Computed values

clean Ru(0001) surface, surface Ru atom (bonded to 9 Ru, and to Al of the adsorbate; level with the adsorbate-free surface's top heavy atom) beside intact adsorbed AlCl3, coverage 0.99 per nm²; RPBE ΔSCF on r2SCAN+rVV10 geometries (remark: its lab check passed, but had no case like this; at best metastable, as a reacted form is lower); Ru 3d5/2 core-level binding energy relative to E_F (calibrated against one experimental peak): 279.54 eV; Ru 3d5/2 BE shift from the substrate signal: -0.46 eV
bare RuAl(110), surface Ru atom (bonded to 6 Al and 4 Ru, and to Cl and Al of the adsorbate; 0.1 Å above the adsorbate-free surface's top heavy atom; one of 2 alike) beside intact adsorbed AlCl3, coverage 1.00 per nm²; RPBE ΔSCF on r2SCAN+rVV10 geometries (remark: its lab check passed, but had no case like this; its calibration, in a metal, may not carry over; at best metastable, as a reacted form is lower); Ru 3d5/2 core-level binding energy relative to E_F (calibrated against one experimental peak): 278.83 eV